Calculated properties

Compound	System	Method	Remark	Result
am-Ga2O3	Ga atom (bonded to 4 O; 3.80 Å from the defect) at an O vacancy (charge 0; the missing O was bonded to 2 Ga; nearest metals Ga at 1.3 Å, Ga at 1.6 Å, Ga at 3.0 Å, Ga at 3.5 Å and Ga at 3.7 Å)	LAK on r2SCAN geometries	such values missed their lab check; a learned potential made the glass; includes a lasting rearrangement of the glass; the sign means little, as η is near 1	NQCC C_Q for Ga-71 -20.2 MHz
p(2×1)-O/Mo(110) (0.5 ML, threefold hollow)	O atom (bonded to C, and to 2 Mo of the surface) of intact adsorbed acetylacetone (enol), surface concentration Γ = 0.89 nm⁻²	RPBE ΔSCF on r2SCAN+rVV10 geometries	not checked against measurements; at best metastable, as a reacted form is lower	core-level O 1s binding-energy shift (relative to O bonded to C in gaseous Hacac, after adding the adsorbate-free surface's work function) -0.24 eV